1. GaInAs$_2$ strained by −2%: VASP (mBJ) band-to-band radiative recombination coefficient B 0.759 10⁻¹⁰ cm³/s, log10 of the direct electron Auger coefficient C$_n$ -29.81 cm⁶/s, height of the lowest X or L valley 0.453 eV
2. AuBe5-type ZrNi$_5$ [F$\bar{4}$3m, cubic]: DFT-r2SCAN computed E$_{gap}$ 0.00 eV; vs experiment: band gap 0 eV (AuBe5 type, a metal, no gap)